DFT results

| Formula | Symmetry | System | Theory | Remark | Work function [eV] |
|---|---|---|---|---|---|
| ZrI2 | - | neutral Zr vacancy in a sheet, 36-atom cell | LDA | doubtful | 4.1 |
| monoclinic Sc3Zn7Ga2 (100) surface | No. 12 | 8.5 Å thin film | HSEsol | - | 3.8 |
| trigonal Co2GaGe2 (0001) surface | No. 164 | 4.7 Å thin film | r2SCAN | doubtful | 4.9 |
| tetragonal Ni5CuAl4 (101) surface | No. 123 | 11.3 Å thin film | r2SCAN | - | 4.3 |
| Nb6Cr7 | R-3m | (10-11) surface, 4.2 Å film | r2SCAN | - | 3.6 |
| tetragonal RhPt2Al3 (110) surface | No. 123 | 6.2 Å thin film | optB86b-vdW | - | 5.1 |
| HfSbS4 | - | F atom occupying a S lattice site (F_S) (next to 2 Hf and 1 Sb) in a sheet, 1/24 substitution | HSE06 | doubtful | 6.0 |
| tetragonal Co4Pt5Cu (101) surface | No. 123 | 10.6 Å thin film | r2SCAN | - | 4.8 |
| triclinic LaPd8In2 (010) surface | No. 2 | 18.5 Å thin film | PBEsol | - | 4.6 |
| Hf2NiCu3Ga2 | P3m1 | (11-20) surface, 10.3 Å film | PBEsol | - | 4.6 |
| hexagonal YAuSi (11-20) surface | No. 186 | 6.4 Å thin film | HSE06 | - | 4.3 |
| orthorhombic Zr2ZnSi (010) surface | No. 38 | 7.6 Å thin film | LDA | - | 4.0 |